- Pt2Ag4Au5 (C2/m): DFT-r2SCAN Drude plasma energy ħΩ_p 6.19 eV, square root of the mean-square Fermi velocity 8.76 ×10⁵ m/s, ρλ 11.6 ×10⁻¹⁶ Ω m², plasma frequency along the direction where it is lowest 5.53 eV, ωp,max 6.96 eV, ρλ product along the best axis 8.84 ×10⁻¹⁶ Ω m²
- RaH2Br4 (Fdd2): r2SCAN+rVV10 number of electrons in occupied 1s states per H atom 0.6, centroid of the occupied H 1s PDOS (E_VBM = 0) -5.09 eV, number of electrons in occupied 4p states per Br atom 5.5, centroid of the occupied Br 4p PDOS (E_VBM = 0) -1.47 eV